Ca2BiF (P21/c, No. 14) by GW (G0W0@HSE06) → calculated band gap 1.96 eV
MnFe2B4 (Immm, No. 71), j: 0.4, double counting: fixed, bands: r2scan, kelvin: 600 by r2SCAN+DMFT at 600 K with J = 0.4 eV and a fixed double counting → share of the density of states projected onto magnetic ions at the poorer gap edge in dynamical mean-field theory (0 if there is no gap or a wide band sets it) 0.00 %
AlVO4 (P-1) by HSE06 → calculated direct band gap 4.88 eV, volumetric mass density 3.34 g/cm3, energy relative to competing phases -35 meV atom⁻¹
Sr3Fe2O7 (I4/mmm, No. 139) by r²SCAN → modulus of rigidity (G) 81 GPa, E 204 GPa
Cr2Rh2C (R-3m, No. 166) by r²SCAN → calculated band gap 0.00 eV
(210) Sc2Ti2O7 surface (Fd-3m, No. 227) by r²SCAN (remark: perhaps lowered by a distortion) → specific surface energy 1.18 J m⁻²
LaCrTeO6 (P-31c) by HSE06 → calculated band gap 4.61 eV
Nb5Pd4P4 (I4/m, No. 87) by GGA-PBEsol → bulk modulus 216 GPa